Computed values

formula & space group & case & theory & remark & E$_{sol}$(Zr), Ti-rich, μ_Zr = E$_{bulk}$(Zr) [eV] & E$_{sol}$(Zr), Al-rich, μ_Zr = E$_{bulk}$(Zr) [eV] \\
\hline
tetragonal TiAl$_{3}$ intermetallic & #139 & point defect $\mathrm{Zr_{Ti}}$, chemical-potential range limited by precipitation of the pure elements or by vacancies forming spontaneously, without other compounds as competing phases & RPBE on r2SCAN geometries & not checked against measurements & -0.12 & -1.68 \\